First-principles data

Calculations on the orthorhombic CdFHO (010) surface (space group Pmn21) (11.0 Å thick film) with HSE06 yield an electron affinity of 4.1 eV. With r2SCAN, we obtain for cubic AlCoIrV (space group F-43m) (remark: doubtful: it includes the strain energy of another functional's geometry) an energy of formation of -0.7 eV/atom. With PBEsol, we obtain for S_{O} (next to 3 Fe and 1 Zn) in rhombohedral Fe3O8VZn2 (space group R-3m) (1 in every 16 substituted) a lattice constant a of 5.881 Å, a lattice constant c of 14.98 Å, a mean distance from the doped site to its 4 nearest neighbours of 2.223 Å and a change in volume per atom of 2.266 %. Calculations on V substituting for Ti in TiCu2Al (space group Fm-3m) (12.5% V) with GAM yield a density of states within about 0.4 eV of the Fermi level of 0.553 states/eV per atom, a spin polarisation near the Fermi level of 15.40 %, a net spin moment of the cell of 1.754 μB and a largest spin moment on one atom of 1.960 μB.